DFT results

Task: estimate the isotropic Eliashberg theory in PBEsol result for NaTl2Bi in P4/mmm, No. 123.
Answer: superconducting temperature by isotropic Eliashberg theory 4.3 K

Task: estimate the isotropic Eliashberg theory in PBEsol result for ThRhGe in I41md, No. 109.
Answer: superconducting temperature by isotropic Eliashberg theory 8.5 K

Task: estimate the isotropic Eliashberg theory in PBEsol result for ThMg2 in Fd-3m, No. 227.
Answer: superconducting temperature by isotropic Eliashberg theory 1.3 K